Simulation summary

[PET-OMat-S (machine-learned potential)] Nb₂O₅ (Pmmn), (010) plane strained biaxially by -1%: strain energy Es = 1.817 meV/atom, average in-plane stress (tensile positive) = -2.044 GPa
[CHGNet 0.3.0+D3(BJ) (machine-learned potential)] ordered WS₁.₅Se₀.₅, sheet, uniaxial ΔL/L0 = +0.5% along the in-plane direction orthogonal to a shortest lattice vector: strain energy Es = 0.186 meV/atom, uniaxial membrane stress (negative in compression) = 0.414 N/m